DFT results

Crystal, Symmetry, System, Theory, Remark, Result
non-crystalline InGaZnO4 formed by cooling at 3 kelvin per picosecond, -, "Zn atom (bonded to 4 O at 1.86 to 2.05 Å), melt-quench model no. 7, without defects", r2SCAN with semicore states, such values missed their lab check; a learned potential made the glass, nuclear quadrupole coupling constant C_Q of ⁶⁷Zn -22.6 MHz
α-cristobalite SiO2(101) with 4.9 single silanols per nm², -, "C atom (in C4H10AlO4; bonded to 3 H and O) of the adsorbed product of the step O-AlMe(OiPr)* + O3 → O-Al(OiPr)(OOOMe)* (earlier: AlMe2(OiPr) monomer binds at O-H and loses Me as CH4), coverage 0.61 per nm²", r2SCAN ΔSCF on r2SCAN+rVV10 geometries, not checked against measurements; the product may have lower forms, ΔBE(C 1s) vs. C bonded to 3 H and Al in AlMe2(OiPr)(g) 3.10 eV; initial-state part of the C 1s shift (relative to C bonded to 3 H and Al in gaseous AlMe2(OiPr)) 3.25 eV; final-state (screening) part of the C 1s shift (relative to C bonded to 3 H and Al in gaseous AlMe2(OiPr)) -0.15 eV
gaseous IrH3, -, name: iridium trihydride, B2GP-PLYP-D3(BJ)//ωB97X-D3(BJ), "not checked against measurements; includes a large, rough spin-orbit shift", VIE 9.00 eV
monoclinic HfO2, P21/c, "vacancy of O next to interstitial H, charge -2, spin 1/2, on the O site with 4 Hf at a mean 2.20 Å, about C1 symmetry, nucleus: Hf with 1 H at 2.05 Å and 6 O at 2.06 to 2.28 Å, 3.22 Å from the atom with the most spin", HSE, -, ∫(ρ↑ − ρ↓) dV over the atom's Voronoi cell 0.107 electrons; spin-up minus spin-down s occupation in the atom's PAW sphere 0.001 electrons; local p-channel spin population (PAW-sphere projection) 0.002 electrons; d-orbital spin population in the atom's PAW sphere 0.072 electrons
L12 Al3Sc, Pm-3m, Li on Sc's site, r²SCAN, not checked against measurements, "relaxation volume -2.5 Å^3; dE_f/dε for biaxial strain in the (001) plane, tension positive 23 meV/%; ∂E_form/∂ε for [100] uniaxial loading with free lateral relaxation, tensile strain positive 10 meV/%"
boron diffusion from below toward the Ru(0001) surface, -, "B_sub → B_ads at 1.7 atoms nm⁻², minimum-energy sites, subsurface site taken within the first 2.15 Å", RPBE + harmonic transition-state theory on rescaled rev-vdW-DF2 geometries and vibrations, not checked against measurements, lg(k/s⁻¹) at 200 °C 1.5; lg(k/s⁻¹) at 300 °C 3.5; lg(k/s⁻¹) at 400 °C 4.8
Cl/Si(100)-(2×1) with Cl-Si-Si-Cl dimers, -, "etch step (*Si)2(*SiCl)SiCl → the surface without it + SiCl2(g) (SiCl2 leaving, with its neighbour's Cl; biaxially strained by -2%), A_cell = 1.14 nm²", r2SCAN+rVV10, this method missed its lab check on barriers; for the first to leave a perfect terrace, "E_a 4.73 eV; effective activation energy E_a,eff (largest rise from any state to any subsequent state, desorption included) 5.19 eV"